Simulation summary

At the PET-OMAD-S (machine-learned potential) level, rhombohedral InAu4Sc2Mg (space group R-3m) shows an E_f of -0.72 eV/atom. According to HSE06, monoclinic SnGa2Y3Ge (space group Cm) has an E_f of -0.81 eV/atom.